Computed values

* BeMgSe₂Te₄Zn₄ (space group Cm): PET-OMAD-S+D3(BJ) (machine-learned potential) bulk modulus 55 GPa
* Fe2BiSbO8 (space group Immm): DFT-r2SCAN (remark: without LO-TO splitting) highest phonon wavenumber at q = 0 (without LO–TO splitting) 704 cm⁻¹